DFT results

GGA-PBE predicts that hexagonal WO3 (space group P6/mmm) has a C33 of 559.1 GPa, a C44 of 59.07 GPa, a ν_H of 0.237, a speed of sound (longitudinal, polycrystalline) of 7.229 km s⁻¹, a polycrystalline transverse sound velocity of 4.243 km s⁻¹ and a Debye temperature from elastic constants of 562.9 K. Experiment gives WO3 (phase not stated) a Debye temperature of 380 K (1 to 55 K, calorimetric, heat capacity). GGA-PBEsol predicts that MgZnTe2 (space group R3m) has a C33 of 75.57 GPa and a C44 of 13.03 GPa. GFN1-xTB (tight binding) predicts that WMoS4 (space group P-3m1) (remark: doubtful: it relaxed to a cell whose proportions differ from the given one's by over 8%) has a C33 of 83.33 GPa, a C44 of 9.66 GPa and a ν_H of 0.276. GGA-PBEsol predicts that ScInAlN3 (space group P-3m1, trigonal) (P-3m1 ordered phase, 17% dissimilar pairs) has a C33 of 449.0 GPa, a C44 of 121.4 GPa, a maximum zone-centre phonon frequency ω_max of the modelled cell of 691.8 cm⁻¹, an energy relative to the P-3m1 ordering with 33% unlike pairs of -8.396 meV atom⁻¹, a ν_H of 0.239 and a speed of sound (longitudinal, polycrystalline) of 8.130 km s⁻¹. vdW-DF-C09 gives CsKCdSe2 (space group P-4m2, tetragonal) (at the lattice parameters of CsKMgSe2) a C33 of 56.83 GPa, a C44 of 4.88 GPa, a ν_H of 0.383, a speed of sound (longitudinal, polycrystalline) of 3.067 km s⁻¹, a polycrystalline transverse sound velocity of 1.336 km s⁻¹ and a Debye temperature from elastic constants of 139.1 K. GGA-PBE gives B13Si2 (space group R-3m, rhombohedral) a C33 of 292.5 GPa, a C44 of 89.57 GPa, a ν_H of 0.201, a speed of sound (longitudinal, polycrystalline) of 11.24 km s⁻¹, a polycrystalline transverse sound velocity of 6.871 km s⁻¹ and a Debye temperature from elastic constants of 1084 K. SCC-DFTB (tight binding) predicts that 4H diamond (C) (space group P63/mmc) has a C33 of 1438 GPa, a C44 of 513.6 GPa, a ν_H of 0.106, an estimated Vickers hardness (empirical correlation) of 85.75 GPa, a speed of sound (longitudinal, polycrystalline) of 19.08 km s⁻¹ and a polycrystalline transverse sound velocity of 12.67 km s⁻¹. Experimentally, C (diamond, Fd-3m) has a Poisson's ratio of 0.07 (indenter), a Vickers hardness of 10000 kgf/mm² (CVD diamond), a longitudinal speed of sound of 18000 m/s and a transverse speed of sound of 12.8 km/s. GGA-PBE predicts that Na3As-type Na3Sb (at the lattice parameters of Na3Bi) has a C33 of 39.15 GPa, a C44 of 7.16 GPa, a ν_H of 0.235, a speed of sound (longitudinal, polycrystalline) of 3.372 km s⁻¹, a polycrystalline transverse sound velocity of 1.984 km s⁻¹ and a Debye temperature from elastic constants of 207.2 K.